DFT results

Formula	Space group	System	Theory	Result
K3TeF	Pm-3m	-1.2% equibiaxial strain in (001)	DFT (PBE)	hole conductivity effective mass (directional harmonic mean) 0.664 m0
MgPbZr2S6	Pmm2	-0.5% equibiaxial strain in (100)	DFT (PBEsol)	mean atomic volume 27.0 Å³/atom
NiO8Cl2	-	2D slab	DFT (r2SCAN)	ionization potential 8.68 eV
BaMg2PAs	P4mm	-	DFT (r2SCAN)	calculated minimum direct band gap 1.627 eV
Ga5AlAs6	C222	-	r²SCAN+D3(BJ)	effective mass of electrons 0.05 m0
Zr3Cu	Pm-3m	-	DFT (r2SCAN)	D(E) averaged from about 0.2 eV below to about 0.2 eV above EF 1.225 states/eV per atom; ⟨vF⟩ 2.801 10⁵ m/s
ordered AlSe0.5S0.5	R3m	-	PET-OMAD-S+D3(BJ) (machine-learned potential)	lowest q = 0 optical phonon frequency ν_opt (minus sign if imaginary) 72.38 cm-1
V4P2O	P-6m2	-	DFT (LDA)	D(E) averaged from about 0.2 eV below to about 0.2 eV above EF 1.194 states/eV per atom